Simulation summary

Mg2CdTe3 (I-4m2, No. 119) / r2SCAN with spin-orbit coupling / E_inv (r2SCAN, negative for inverted bands) 2.12 eV
Bi4SnTe7 (P-3m1, No. 164) / r2SCAN with spin-orbit coupling / E_inv (r2SCAN, negative for inverted bands) -0.27 eV
tetradymite-type Sb2Te2Se (R-3m) / r2SCAN with spin-orbit coupling / E_inv (r2SCAN, negative for inverted bands) -0.02 eV
Ga8SbAs7 (F-43m, No. 216) / r2SCAN with spin-orbit coupling / E_inv (r2SCAN, negative for inverted bands) 0.48 eV
Sb2SiTe4 (R-3m, No. 166) / r2SCAN with spin-orbit coupling / E_inv (r2SCAN, negative for inverted bands) -0.33 eV
LaAsTe (Pnma, No. 62) / r2SCAN with spin-orbit coupling / E_inv (r2SCAN, negative for inverted bands) 0.23 eV
Ca4Au3Sb (I4/mmm) / r2SCAN with spin-orbit coupling / E_inv (r2SCAN, negative for inverted bands) -0.99 eV
AlGeTe3 (P-31m) / r2SCAN with spin-orbit coupling / E_inv (r2SCAN, negative for inverted bands) 1.28 eV
PtAs (P-3m1) / r2SCAN with spin-orbit coupling / E_inv (r2SCAN, negative for inverted bands) -3.46 eV
Pb6Te5 (C2/m, No. 12) / r2SCAN with spin-orbit coupling / E_inv (r2SCAN, negative for inverted bands) -0.27 eV